rev-vdW-DF2 run on Sc_Ti defect 0.4 Å beneath the Si/Ti-terminated (210) surface of TiSi, in the b < c < a setting finished: Sc height above the topmost atoms of the clean surface = -0.13 Å, off-site displacement of Sc = 0.29 Å, shortest Sc–Si distance = 2.61 Å, shortest Sc–Ti distance = 3.25 Å, QTAIM charge of Sc = 1.34 e, greatest distance moved by a host atom = 0.11 Å
HSE06-D3(BJ)//r2SCAN+rVV10 with a ωB97M-V cluster correction run on dried amorphous SiO2, with strained, exposed Si and 1.4 free OH per nm², reaction O-H* + SiH3(NiPr2) → O-SiH3* + HNiPr2 (first ligand exchange), 1.45 nm² supercell (remark: not checked against measurements; one patch of a glass that a learned potential made) finished: net energy change from isolated reactants to isolated products = -0.87 eV, ΔE (separated reactants → adsorbed products, before desorption) = -1.58 eV, ΔE for desorption of the volatile product = 0.72 eV
BEEF-vdW + harmonic transition-state theory on rescaled rev-vdW-DF2 geometries and vibrations run on inward transport of boron atoms at the (110)-oriented niobium surface, boron coverage 1.6 nm⁻², from the most favorable site on the surface to the most favorable one at most 2.15 Å beneath it (remark: not checked against measurements) finished: common logarithm of the first-order rate constant (s⁻¹) at 200 °C = 5.8, common logarithm of the first-order rate constant (s⁻¹) at 300 °C = 7.1, common logarithm of the first-order rate constant (s⁻¹) at 400 °C = 7.9
r2SCAN with half a core hole run on amorphous phase of In-Ga-Zn-O with 4:1:1 cation stoichiometry, O atom (of a hydroxyl; neighbours Ga at 1.92 Å (which has 5 O), In at 2.08 Å (5 O); H at 0.980 Å; 0.98 Å from the defect) at interstitial H (charge +1; as a hydroxyl; nearest metals Zn at 2.3 Å, Ga at 2.5 Å, In at 2.6 Å, In at 3.4 Å and In at 3.4 Å), 1 eV broadening, energies calibrated against the measured ZnO peak (remark: not checked against measurements; a learned potential made the glass; includes a lasting rearrangement of the glass) finished: peak absorption cross section at the oxygen K edge (1st peak out of 2) = 0.78 Mb, O K-edge XAS peak cross-section (peak 2 of 2) = 1.15 Mb
DFT-r2SCAN run on monoclinic HfO2, N–N defect pair (NO–NO), most stable geometry for each charge state (remark: not checked against measurements) finished: defect relaxation volume in charge state +4 at E_F = E_VBM = 6.9 Å3, defect relaxation volume in charge state +4 at E_F = E_CBM = 10.4 Å3, slope of defect formation energy vs. (001) biaxial tensile strain, charge state +4, Fermi level at VBM = -86 meV/%, ∂E_form/∂ε for [100] uniaxial loading with free lateral relaxation, tensile strain positive, charge +4, Fermi energy at the VBM = 62 meV/%
DD-r2SCAN run on monoclinic Ga2O3, vacancy–F defect pair (VGa–FO), with the Ga site 4-coordinated by O (⟨d⟩ = 1.84 Å) and the O site 3-coordinated by Ga (⟨d⟩ = 1.91 Å), net spin moment 3 μ_B at q = +1, 2 μ_B at q = 0, q = 0 metastable (remark: the spin is unsure; the host also self-traps holes; from an extrapolated curve; such barriers missed their lab check, and real ones can be far lower) finished: classical barrier for hole capture at charge state 0 (configuration-coordinate diagram) = 0.06 eV
PBEsol ΔSCF on r2SCAN+rVV10 geometries run on bare, unpassivated (110) GaAs, B atom (bonded to 3 Cl, and to As of the surface) of intact adsorbed BCl3, adsorbed at an areal density of 0.74/nm² (remark: its lab check passed, but had no case like this) finished: E_B(B 1s) (adsorbate-free surface E_vac = 0, calibrated to one experimental line) = 197.06 eV
DFT-r2SCAN run on Pb-substituted 3C-SiC (F-43m, 1.56% of the C sublattice, dopant concentration 7.6×10²⁰ cm⁻³), periodic dopants in the neutral charge state, lattice vectors of the r2SCAN-relaxed undoped host, spin-orbit effects omitted (remark: not checked against measurements) finished: scattering potential of the dopant for conduction electrons (product of cell volume and r.m.s. matrix element, wave vector change 1.44 Å⁻¹, 0.00 eV from the band edge) = 130 eV Å³
rev-vdW-DF2 run on solid FeMn(acac)3(hfac)2, ordered representation of a disordered molecular crystal, in space group P-1, primitive cell containing 2 formula units (remark: this method missed its lab check on differences between like compounds; this functional's sublimation energies depend on the pseudopotentials) finished: static sublimation energy without vibrational contributions = 167.2 kJ mol⁻¹, ΔH_subl at 298 K (est., static energy less 2RT) = 162.3 kJ mol⁻¹, crystal dissociation energy into unrelaxed monomers = 181.5 kJ mol⁻¹, molecular relaxation energy (gas-phase minimum minus isolated molecule at its crystal geometry) = -14.3 kJ mol⁻¹
DFT-HSE06 run on Si, S–In defect pair (SSi–InSi), net spin moment: 0 μB for charge +1, 1 μB for charge 0 (remark: from an extrapolated curve; such barriers missed their lab check, and real ones can be far lower) finished: classical thermal barrier for electron capture from the 1D configuration-coordinate model, starting charge state +1 = 0.13 eV
LAK on r2SCAN geometries run on amorphous In-Ga-Zn oxide (In:Ga:Zn = 3:1:2), In atom (bonded to 6 O; 3.87 Å from the defect) at an O vacancy holding one H (charge -1; as H on metal; the missing O was bonded to 1 In and 2 Zn; nearest metals Zn at 1.8 Å, In at 1.9 Å, Zn at 1.9 Å, In at 3.1 Å and Ga at 3.5 Å) (remark: such values missed their lab check, which had only other elements; a learned potential made the glass; it may ionize in a larger cell; metals trap two of the electrons, and in HSE06 such forms are almost never as stable as charge +1) finished: QCC C_Q for In-115 = -108 MHz
ωB97M-V/SMD//B3LYP-D4 run on INT1 on the aqueous pathway for OH⁻ scission of the Si–Si bond of the silicon model cluster Si(OH)3–SiH2SiH3, 3 further explicit waters, etchant at 1 mol/L, associative path; at this point: adduct finished: Si-Si WBO (bond to leaving group) = 0.83, intrinsic atomic orbital (IAO) charge on the Si center = 1.55 e, net atomic charge of the leaving Si from IAO population analysis = 0.06 e
rev-vdW-DF2 run on adsorbed cyclo-C(CHCH2)CHCHCHCH on the (100) surface of rhodium finished: q_ads (Bader) = -0.27 e, ΔWF on adsorption, 1.16 nm² per adsorbate = -0.87 eV, largest harmonic frequency of the adsorbed species = 3113 cm-1
r2SCAN with HSE06 band edges run on c-BAs, Au interstitial (Au_{i}) (remark: a lower state may be missing; not converged with the cell's size; spin-orbit coupling matters here, and is left out; less sure for a partly filled d or f shell; a charge may not be stable) finished: (0/−) level relative to the valence band maximum = 1.49 eV, (0/−) level's depth below the conduction band minimum = 0.34 eV
DFT-HSE06 run on cassiterite (SnO2), Os substituting for Sn (OsSn), charge +3, spin 1/2, about D2h symmetry, nucleus: Sn with 6 O at 2.03 to 2.23 Å, 3.8 Å from the atom with the most spin, mean of 4 alike (remark: the isotropic part lacks core polarization) finished: tin-119 hyperfine tensor eigenvalue with the smallest absolute value = -10.1 MHz, principal ¹¹⁹Sn hyperfine coupling constant of intermediate magnitude = -11.3 MHz, principal ¹¹⁹Sn hyperfine coupling constant of largest magnitude = -21.2 MHz
DFT-PBEsol run on non-polar orthorhombic (Pbcn) HfO2 with Y on 6.25% of the cation sites and Ta on 6.25% of the cation sites, clamped to the polar phase's (001) plane at 0% biaxial strain, in its own lowest orientation, one quasi-random Hf28Y2Ta2O64 cell (remark: not checked against measurements) finished: calculated band gap E_g (counting any defect levels) = 4.15 eV